amorphous In-Ga oxide (In:Ga = 3:1), O atom (bonded to 4 In; 3.71 Å from the defect) at an O vacancy with one H 2.3 Å away (charge -1; as H on metal; the missing O was bonded to 3 In; the metals nearest to the vacant site are In at 1.3 Å, In at 2.0 Å, In at 2.5 Å, In at 3.7 Å and In at 3.8 Å) | r2SCAN (remark: not checked against measurements; a learned potential made the glass; the structure isn't a minimum in HSE06; it may ionize in a larger cell; metals trap two of the electrons, and in HSE06 such forms are almost never as stable as charge +1; without the cell's charged background, about 0.2 eV higher per unit of positive charge; with the core hole its sign may differ) | O 1s binding energy shift in the initial-state approximation, relative to the O mean in the pristine film -0.21 eV | initial-state O 1s core-level shift (CLS) from the same atom's binding energy in the pristine structure 0.10 eV
amorphous Ga-Zn mixed oxide with a molar Ga-to-Zn ratio of 2:1, O atom (bonded to 3 Ga; 2.48 Å from the defect) at interstitial H (charge -1; as H on metal; nearest metals Ga at 1.6 Å, Zn at 2.1 Å, Ga at 2.3 Å, Ga at 2.9 Å and Ga at 3.1 Å) | r2SCAN (remark: not checked against measurements; a learned potential made the glass; usually not the lowest form at this charge; includes a lasting rearrangement of the glass; without the cell's charged background, about 0.2 eV higher per unit of positive charge; with the core hole its sign may differ) | O 1s binding energy shift in the initial-state approximation, relative to the O mean in the pristine film -0.25 eV | initial-state O 1s core-level shift (CLS) from the same atom's binding energy in the pristine structure -0.25 eV
amorphous In2O3, O atom (bonded to 4 In; 2.26 Å from the defect) at interstitial H (charge -1; as a hydroxyl; nearest metals In at 2.6 Å, In at 2.7 Å, In at 2.7 Å, In at 2.9 Å and In at 2.9 Å) | r2SCAN (remark: not checked against measurements; a learned potential made the glass; metals trap two of the electrons, and in HSE06 such forms are almost never as stable as charge +1; includes a lasting rearrangement of the glass; without the cell's charged background, about 0.2 eV higher per unit of positive charge; with the core hole its sign may differ) | O 1s binding energy shift in the initial-state approximation, relative to the O mean in the pristine film -0.18 eV | initial-state O 1s core-level shift (CLS) from the same atom's binding energy in the pristine structure -0.24 eV
amorphous In-Ga mixed oxide with a molar In-to-Ga ratio of 1:5, O atom (neighbours Ga at 1.87 Å (which has 4 O), Ga at 1.89 Å (5 O), Ga at 1.99 Å (5 O)), defect-free quenched configuration #5 | r2SCAN (remark: not checked against measurements; a learned potential made the glass) | O 1s binding energy shift in the initial-state approximation, relative to the O mean in the pristine film -0.06 eV
amorphous InGaZnO_x (In/Ga/Zn molar ratio 1/4/1), O atom (bonded to 3 In and 1 Ga; 2.83 Å from the defect) at an O vacancy (charge 0; the missing O was bonded to 2 Ga; nearest metals Ga at 1.7 Å, Ga at 1.7 Å, Zn at 2.7 Å, Ga at 2.9 Å and Zn at 3.1 Å) | r2SCAN (remark: not checked against measurements; a learned potential made the glass; with the core hole its sign may differ) | O 1s binding energy shift in the initial-state approximation, relative to the O mean in the pristine film -0.03 eV | initial-state O 1s core-level shift (CLS) from the same atom's binding energy in the pristine structure 0.03 eV
amorphous In-Zn mixed oxide with a molar In-to-Zn ratio of 2:1, O atom (bonded to 3 In and 1 Zn; 3.19 Å from the defect) at an O vacancy holding one H (charge -1; as H on metal; the missing O was bonded to 3 In; nearest metals In at 1.7 Å, In at 1.9 Å, In at 2.2 Å, In at 3.3 Å and In at 3.7 Å) | r2SCAN (remark: not checked against measurements; a learned potential made the glass; it may ionize in a larger cell; metals trap two of the electrons, and in HSE06 such forms are almost never as stable as charge +1; without the cell's charged background, about 0.2 eV higher per unit of positive charge; with the core hole its sign may differ) | O 1s binding energy shift in the initial-state approximation, relative to the O mean in the pristine film 0.38 eV | initial-state O 1s core-level shift (CLS) from the same atom's binding energy in the pristine structure 0.13 eV
amorphous Ga-Zn oxide (Ga:Zn = 1:2), O atom (bonded to 1 Ga and 2 Zn; 3.93 Å from the defect) at an O vacancy holding one H (charge -1; as H on metal; the missing O was bonded to 1 Ga and 3 Zn; nearest metals Ga at 1.8 Å, Zn at 2.1 Å, Zn at 2.2 Å, Zn at 2.8 Å and Zn at 3.2 Å) | r2SCAN (remark: not checked against measurements; a learned potential made the glass; metals trap two of the electrons, and in HSE06 such forms are almost never as stable as charge +1; without the cell's charged background, about 0.2 eV higher per unit of positive charge; with the core hole its sign may differ) | O 1s binding energy shift in the initial-state approximation, relative to the O mean in the pristine film -0.34 eV | initial-state O 1s core-level shift (CLS) from the same atom's binding energy in the pristine structure 0.16 eV
amorphous InGaZnO_x (In/Ga/Zn molar ratio 5/1/3), O atom (bonded to 3 In and 1 Zn; 3.86 Å from the defect) at an O vacancy (charge 0; the missing O was bonded to 2 In, 1 Ga and 1 Zn; nearest metals In at 1.7 Å, In at 1.9 Å, Zn at 2.6 Å, Ga at 3.2 Å and Ga at 3.3 Å) | r2SCAN (remark: not checked against measurements; a learned potential made the glass; with the core hole its sign may differ) | O 1s binding energy shift in the initial-state approximation, relative to the O mean in the pristine film -0.01 eV | initial-state O 1s core-level shift (CLS) from the same atom's binding energy in the pristine structure -0.14 eV